{"formula": "InS", "sg": "Pnnm, no. 58", "xc": "r2SCAN + SOC", "Seebeck coefficient at zero doping and 900 K with 1/τ(E) ∝ DOS(E) [μV K⁻¹]": -624}
{"formula": "Ba8MgAu4", "sg": "C2/m", "xc": "r²SCAN", "net magnetic moment μ [Bohr magnetons per atom]": 0.0}
{"formula": "V2Ni", "sg": "P42/mnm", "xc": "r2SCAN + SOC", "magnetic anisotropy energy density [MJ/m³]": 0.039, "magneto-crystalline anisotropy energy E_MCA [meV per magnetic atom]": 0.0063}
{"formula": "Au2PtSr2", "sg": "C2/m, no. 12", "xc": "r²SCAN", "EFG tensor eigenvalue Vzz for Pt [×10²¹ V/m²]": 19.7, "quadrupole asymmetry parameter for platinum": 0.24}
{"formula": "cubic AgSbF6(110)/cubic InSb(110) interface", "xc": "r2SCAN+rVV10 with HSE06 band edges", "remark": "this method missed its lab check", "band offset CBM(AgSbF6) − CBM(InSb) [eV]": 0.50}
{"formula": "B2Eu3Pt7", "sg": "R-3m, no. 166", "xc": "r²SCAN", "color parameter b*": 4}
{"formula": "BaGaPt3Si", "sg": "Cmcm, no. 63", "xc": "r²SCAN", "quadrupole asymmetry parameter for barium": 0.43}
{"formula": "Co3Ga8Pt2", "sg": "Cmmm, no. 65", "xc": "r²SCAN", "A^U": 0.28}
{"formula": "frohbergite (FeTe2)", "xc": "HSE06 + SOC", "σa/τ (undoped, 600 K) [×10¹⁸ per Ω m s]": 0.00020, "σa/τ (undoped, 900 K) [×10¹⁸ per Ω m s]": 0.014, "relaxation-time-normalized electrical conductivity of the undoped crystal parallel to the b axis at 600 K [×10¹⁸ per Ω m s]": 0.00020, "relaxation-time-normalized electrical conductivity of the undoped crystal parallel to the b axis at 900 K [×10¹⁸ per Ω m s]": 0.014, "σcc/τ at zero doping and T = 600 K [×10¹⁸ per Ω m s]": 0.00045, "σcc/τ at zero doping and T = 900 K [×10¹⁸ per Ω m s]": 0.030}
{"formula": "Cr5Ga", "sg": "Cmmm", "xc": "r2SCAN + SOC", "magnetic anisotropy energy density [MJ/m³]": 0.025, "magneto-crystalline anisotropy energy E_MCA [meV per magnetic atom]": 0.0025}
{"formula": "ML MoS2 covered by amorphous Ti0.7Sc0.3O1.59N0.18", "xc": "r2SCAN with hybrid band edges", "remark": "a learned potential made the glass; this method failed its lab check", "electron tunneling barrier [eV]": 1.094, "hole tunneling barrier [eV]": 0.978}
{"formula": "Ir4ScSn6", "sg": "I-42m, no. 121", "xc": "r²SCAN", "Ir quadrupolar coupling magnitude [MHz]": 86.5, "highest-frequency Ir NQR line [MHz]": 47.1}
{"formula": "amorphous Sb11Se82S7", "xc": "r²SCAN", "DC dielectric constant": 10.307}
{"formula": "tetragonal CrO3Sr", "xc": "r²SCAN", "Curie–Weiss temperature [K]": -24, "lowest spin-wave speed c_min [km s⁻¹]": 16}
{"formula": "InPdSr3", "sg": "C2/m, no. 12", "xc": "r²SCAN", "In quadrupolar coupling magnitude [MHz]": 213, "highest-frequency In NQR line [MHz]": 34.8}
{"formula": "Mn6PtRh", "sg": "P4/mmm, no. 123", "xc": "r2SCAN + SOC", "magnetic anisotropy energy density [MJ/m³]": 6.11, "magneto-crystalline anisotropy energy E_MCA [meV per magnetic atom]": 0.72, "magnetocrystalline anisotropy field μ₀H_A [T]": 21, "magnetic hardness parameter κ": 3.79, "theoretical limit of the magnetic energy product (BH)_max [kJ/m³]": 106}
{"formula": "MgO5RhSr2", "sg": "Cmc2_1, no. 36", "xc": "r2SCAN shifted to the HSE06 gap", "real refractive index (589 nm)": 1.61}
{"formula": "Ag3AuLa2", "sg": "Pmm2, no. 25", "xc": "r²SCAN", "EFG tensor eigenvalue Vzz for Au [×10²¹ V/m²]": 30.8, "quadrupole asymmetry parameter for gold": 0.06, "Au quadrupolar coupling magnitude [MHz]": 407, "highest-frequency Au NQR line [MHz]": 204}
{"formula": "film of tetragonal ZnSiAs2(110) on cubic SiGe(110)", "xc": "r2SCAN+rVV10", "dipole at the interface [eV]": -0.18}
{"formula": "Ca3Au2Ge3", "sg": "Cmcm", "case": "197Au Mössbauer spectrum", "xc": "r²SCAN", "electric quadrupole splitting at the gold nucleus [mm/s]": 3.18, "EFG tensor eigenvalue Vzz for Au [×10²¹ V/m²]": 29.6, "quadrupole asymmetry parameter for gold": 0.26}
{"formula": "film of ErGa2 on β-Ga2O3(100)", "xc": "r²SCAN", "interfacial energy per unit area (γ_int) [J/m^2]": -2.31}
{"formula": "Ir2SnZr", "sg": "P6_3/mmc, no. 194", "xc": "r²SCAN", "Ir quadrupolar coupling magnitude [MHz]": 446, "highest-frequency Ir NQR line [MHz]": 223}
{"formula": "Au2Ca8Pd", "sg": "C2/m, no. 12", "xc": "r²SCAN", "Au quadrupolar coupling magnitude [MHz]": 182, "highest-frequency Au NQR line [MHz]": 94.9}
{"formula": "Hf2InO12P3", "sg": "R-3c, no. 167", "case": "evaluated at temperature T = 300 K", "xc": "r²SCAN", "heat-capacity-weighted phonon–phonon linewidth in per cent of frequency": 4.8}
{"formula": "FeO6Sr2Ti", "sg": "P4/mmm, no. 123", "xc": "r2SCAN+U", "computed minimum direct energy gap [eV]": 0.45}
{"formula": "Ni3Rh7", "sg": "C2/m, no. 12", "xc": "r2SCAN + SOC", "magnetic anisotropy energy density [MJ/m³]": 0.45, "magneto-crystalline anisotropy energy E_MCA [meV per magnetic atom]": 0.036, "magnetocrystalline anisotropy field μ₀H_A [T]": 1.9, "magnetic hardness parameter κ": 1.25, "theoretical limit of the magnetic energy product (BH)_max [kJ/m³]": 71}
{"formula": "MnNi2PdPt", "sg": "P2_1/m, no. 11", "xc": "r2SCAN + SOC", "orbital moment of Mn with magnetisation in the [1 0 0.42] direction [μ_B]": 0.023, "orbital moment of Pd with magnetisation in the [1 0 0.42] direction [μ_B]": 0.010, "orbital moment of Pt with magnetisation in the [1 0 0.42] direction [μ_B]": 0.099, "μ_orb of Mn (spins ∥ b) [μ_B]": 0.022, "μ_orb of Pd (spins ∥ b) [μ_B]": 0.013, "μ_orb of Pt (spins ∥ b) [μ_B]": 0.088}
{"formula": "NbP2O7", "sg": "P21", "xc": "r²SCAN", "u_rms(Nb) along a at 298 K [Å]": 0.066, "root-mean-square displacement of niobium atoms along b at 298 K [Å]": 0.072, "square root of the c-axis mean-square displacement (MSD) of Nb at 298 K [Å]": 0.074, "u_rms(P) along a at 298 K [Å]": 0.076, "root-mean-square displacement of phosphorus atoms along b at 298 K [Å]": 0.082, "square root of the c-axis mean-square displacement (MSD) of P at 298 K [Å]": 0.084}
{"formula": "Cl6KNaOs", "sg": "P312, no. 149", "case": "189Os Mössbauer effect", "xc": "r2SCAN+rVV10", "nuclear quadrupole coupling constant of osmium [mm/s]": -25.75, "EFG tensor eigenvalue Vzz for Os [×10²¹ V/m²]": -36.2, "quadrupole asymmetry parameter for osmium": 0.83}
{"formula": "Ti4RuBi2", "sg": "I4/mcm", "xc": "r²SCAN", "T_ord (mean field) [K]": 139, "Curie–Weiss temperature [K]": 139}
{"formula": "FeGa3Sn2Y3", "sg": "P-62m, no. 189", "xc": "r2SCAN + SOC", "magnetic anisotropy energy density [MJ/m³]": 0.087, "magneto-crystalline anisotropy energy E_MCA [meV per magnetic atom]": 0.11}
{"formula": "Ba2GaZn", "sg": "R3m, no. 160", "xc": "r2SCAN+rVV10", "energy above the hull (EAH) [meV atom⁻¹]": 16, "cohesive energy (E_coh) [eV per atom]": 2.62, "DOS at EF [per eV per atom]": 0.56, "band value of the electronic specific heat coefficient [mJ/(mol K²)]": 5.32, "ρ_calc [g/cc]": 4.36}